With SOGGA, we obtain for a neutral Pt vacancy in a sheet of PtTeCl2 (32-atom cell) (remark: doubtful) an electron affinity of 5.5 eV.
Calculations on a (11-20)-oriented surface of RbLiHgF6 (#149) (10.8 Å film) with HSE12s+SOC yield an electron affinity of 8.1 eV.
Calculations on a (100)-oriented surface of MgPb6S7 (#12) (12.9 Å film) with optB86b-vdW yield an electron affinity of 3.4 eV.
With LDA, we obtain for a sheet of SnZnS2 (#8) (1 layer) (remark: doubtful) an electron affinity of 4.3 eV.
Calculations on the (010) surface of Ba2Bi2O2Te3 (C2/m) (4.3 Å film) with PBEsol yield an electron affinity of 3.0 eV.
With PBEsol, we obtain for a (010)-oriented surface of Ga3BNAs3 (#8) (5.5 Å film) an electron affinity of 4.9 eV.
Calculations on a (001)-oriented surface of ferropseudobrookite (FeTi2O5) (10.0 Å film) with r2SCAN+rVV10 yield an electron affinity of 3.5 eV.
With HSE06, we obtain for a (100)-oriented surface of Ag2InGaSe2Te2 (#5) (12.5 Å film) an electron affinity of 4.9 eV.